Calculated properties

The (010) face of orthorhombic NaO (sodium peroxide) in Immm (9.7 Å thick film) was studied in r2SCAN meta-GGA, where its surface energy equals 0.57 J/m².
The (001) face of monoclinic BiGaO3 in P21/c (15.1 Å thick film) was studied in SevenNet-0 (machine-learned potential), where its surface energy equals 0.34 J/m².
The (100) surface of Nb8Au in I4/mmm (4.8 Å film) was studied in optB88-vdW (remark: doubtful: it includes the strain energy of another functional's geometry), where its surface energy equals 2.76 J/m².
Within SCAN+rVV10, the (010) face of monoclinic CsAsH2 in Cm (5.9 Å thick film) (remark: doubtful: it includes the strain energy of another functional's geometry) is found to have a surface energy of 0.20 J/m².
The (110) face of cubic Ti2NbIn in Fm-3m (4.6 Å thick film) was studied in r2SCAN meta-GGA, where its surface energy equals 1.79 J/m².
The (010) face of orthorhombic Y3Sc2InN6 in Cmmm (7.1 Å thick film) was studied in HSE06 hybrid DFT, where its surface energy equals 1.11 J/m².
Within DFT (PBEsol), the (11-20) face of trigonal PdNi3GeSi in P3m1 (5.9 Å thick film) is found to have a surface energy of 1.75 J/m².
The (001) face of monoclinic La2Pd2Au3 in C2/m (6.7 Å thick film) was studied in HSE06 hybrid DFT (remark: doubtful: it includes the strain energy of another functional's geometry), where its surface energy equals 1.15 J/m².
The (100) face of tetragonal VO (vanadium monoxide) in P4/nmm (7.0 Å thick film) was studied in HISS (remark: doubtful: it includes the strain energy of another functional's geometry), where its surface energy equals 0.81 J/m².
Within LAK, the (010) face of monoclinic LaSbP2 in Cm (11.9 Å thick film) (remark: doubtful: it includes the strain energy of another functional's geometry) is found to have a surface energy of 0.74 J/m².
Within HSE06 hybrid DFT, the (100) face of tetragonal Ag2CdSiS4 in I-42m (8.3 Å thick film) is found to have a surface energy of 0.72 J/m².
The (0001) surface of KCaBr3 in R-3 (14.3 Å film) was studied in DFT (PBEsol), where its surface energy equals 0.11 J/m².
Within r2SCAN meta-GGA, the (100) face of monoclinic Zr2PtGe in P21/m (10.2 Å thick film) is found to have a surface energy of 1.75 J/m².
The (101) face of tetragonal V5Mo4Rh in P4/mmm (5.9 Å thick film) was studied in HSE06 hybrid DFT (remark: doubtful: it includes the strain energy of another functional's geometry), where its surface energy equals 3.17 J/m².
The (001) surface of Pt7Ag5 in C2/m (6.9 Å film) was studied in DFT (PBEsol), where its surface energy equals 1.53 J/m².
The (101) face of tetragonal Nb5Cr4Al in P4/mmm (12.2 Å thick film) was studied in r2SCAN meta-GGA, where its surface energy equals 2.21 J/m².
The (001) face of monoclinic RhCo in P2/m (6.3 Å thick film) was studied in DFT (PBEsol), where its surface energy equals 2.29 J/m².
Within HSE06 hybrid DFT, the (110) face of orthorhombic TaIrSi in Pnma (4.9 Å thick film) (remark: doubtful: it includes the strain energy of another functional's geometry) is found to have a surface energy of 2.64 J/m².
The (10-10) face of rhombohedral ScHfP2 in R-3m (4.2 Å thick film) was studied in PET-MAD-S 1.6 (machine-learned potential), where its surface energy equals 1.47 J/m².
The (110) face of tetragonal Co2PtNi2Al5 in P4/mmm (6.0 Å thick film) was studied in MACE-MPA-0 (machine-learned potential), where its surface energy equals 1.58 J/m².
The (11-20) surface of Hf3ZrN3 in R3m (6.4 Å film) was studied in HSE06 hybrid DFT (remark: doubtful: it includes the strain energy of another functional's geometry), where its surface energy equals 2.50 J/m².
The (101) face of tetragonal PdAg4Zn5 in P4/mmm (6.0 Å thick film) was studied in DFT (PBEsol), where its surface energy equals 1.28 J/m².
Within vdW-DF-cx, the (10-10) face of hexagonal Ca3Bi2Sb in P63/mcm (14.3 Å thick film) (remark: doubtful: it includes the strain energy of another functional's geometry) is found to have a surface energy of 0.77 J/m².
Within DFT (PBEsol), the (100) face of tetragonal Ti3Ru4Al in I4/mmm (4.3 Å thick film) is found to have a surface energy of 2.69 J/m².
Within PET-OMAD-S (machine-learned potential), the (0001) face of hexagonal Mg3Zr4 in P63/m (7.5 Å thick film) is found to have a surface energy of 1.31 J/m².
The (110) face of tetragonal Ti2MoAl in P4/mmm (13.7 Å thick film) was studied in r2SCAN meta-GGA, where its surface energy equals 2.27 J/m².
The (100) face of tetragonal HfNb2VC4 in I4/mmm (8.9 Å thick film) was studied in optPBE-vdW (remark: doubtful: it includes the strain energy of another functional's geometry), where its surface energy equals 1.51 J/m².
The (101) face of tetragonal Zr4CoPd in P4/mcc (8.3 Å thick film) was studied in PET-OMat-S (machine-learned potential), where its surface energy equals 1.57 J/m².
The (001) face of monoclinic Rh5NiIn6 in P2/m (13.7 Å thick film) was studied in PET-OMat-S (machine-learned potential), where its surface energy equals 0.94 J/m².
The (0001) surface of Ag3ZnIn3 in P63/mmc (6.7 Å film) was studied in DFT (PBEsol), where its surface energy equals 0.85 J/m².
Within DFT-LDA, the (0001) face of hexagonal Cu2Sn3 in P63/mmc (18.8 Å thick film) (remark: doubtful: it includes the strain energy of another functional's geometry) is found to have a surface energy of 0.82 J/m².
Within DFT (PBEsol), the (110) face of tetragonal Mg5Hf3 in P4/mmm (8.8 Å thick film) is found to have a surface energy of 1.25 J/m².